DFT results

Within r²SCAN, Zr2NiGe2 (C2/m, #12) is found to have a density of states at the Fermi level of 0.58 per eV per atom.
Within r²SCAN, CaYPdGa (Amm2, #38) is found to have a density of states at the Fermi level of 0.94 per eV per atom.
Zr3Cu6Ga5 (Immm) was studied in r²SCAN, where its density of states at the Fermi level equals 0.37 per eV per atom.
Ag3BiCd2O6 (C2/m) was studied in r²SCAN, where its density of states at the Fermi level equals 0.044 per eV per atom.
Within r2SCAN+rVV10, UOBr (R-3m, #166) is found to have a density of states at the Fermi level of 0.048 per eV per atom.
Within r²SCAN, Li2RhGe2 (R-3m) is found to have a density of states at the Fermi level of 0.25 per eV per atom.
Within r²SCAN, Ca2Pt5Be4 (Fmmm) is found to have a density of states at the Fermi level of 0.24 per eV per atom.
Within r²SCAN, Rb3GaPb4 (Pmmn, #59) is found to have a density of states at the Fermi level of 0.32 per eV per atom.
Within r²SCAN, Mg2Ag6In (P42/mnm, #136) is found to have a density of states at the Fermi level of 0.28 per eV per atom.
Within r²SCAN, Co4IrS8 (C2/m, #12) is found to have a density of states at the Fermi level of 0.11 per eV per atom.
Within r²SCAN, MgRhPdAl (F-43m) is found to have a density of states at the Fermi level of 0.39 per eV per atom.
ZnGa5O8 (F-43m) was studied in r²SCAN, where its density of states at the Fermi level equals 0.082 per eV per atom.